With r²SCAN, we obtain for LiCu2O2 (Pnma) a G of 48 GPa and a Young modulus of 124 GPa. Calculations on hexagonal Ga1 Ir2 Sn2 (P63/mmc, #194) with r²SCAN yield a magnetic moment per atom of 0.0 μB/atom. Calculations on rock-salt LiCl (Fm-3m, #225) with an optimally tuned hybrid yield a computed band gap E_g of 9.9 eV. Measurements on it find a band gap of 9.5 eV (approximate, exciton absorption not clearly separated, optical absorption). Calculations on monoclinic Ga1 Tb3 Te2 (C2/m, #12) with r2SCAN+rVV10 yield a mass per unit volume of 7.88 g/cm³, an energy above the lowest-energy combination of other phases of 15 meV/atom and a density of states at the Fermi level of 0.23 per eV per atom.